Calculated properties

According to r²SCAN+U, RaVSi2O7 [I4/mmm] has a vanadium 3d occupation number per atom of 3.1, a mean energy of the filled vanadium 3d states measured from the valence band edge of -3.63 eV, a silicon 3p occupation number per atom of 0.9, a mean energy of the filled silicon 3p states measured from the valence band edge of -6.43 eV, an oxygen 2p occupation number per atom of 5.1 and a mean energy of the filled oxygen 2p states measured from the valence band edge of -4.38 eV. At the r2SCAN meta-GGA level, Ca2PtZn5 [Cmcm] shows a platinum 5d occupation number per atom of 9.5, a Pt 5d-band center vs. E_F (occupied states) of -2.90 eV, a zinc 3d occupation number per atom of 10 and a Zn 3d-band center vs. E_F (occupied states) of -7.49 eV.